F6 Sr1 Th1 (R-3)
functional: GGA-PBEsol
C33: 52.47 GPa
C44: 40.01 GPa
νH: 0.340
longitudinal acoustic velocity (polycrystalline average): 4.341 km/s
polycrystalline transverse sound velocity: 2.140 km/s
ΘD (elastic): 245.2 K

Ti1 V1 Zn4 (P4/mmm)
functional: HSEsol+SOC
V/N: 13.9 Å³ per atom

Ga2 Hf2 V1 Zn2 Zr1 (C222)
functional: PET-OMat-S (machine-learned potential)
K0: 108 GPa

Au4 Pt2 Rh3 (Fmm2)
functional: HSE
total magnetic moment per atom: 0.54 μB per atom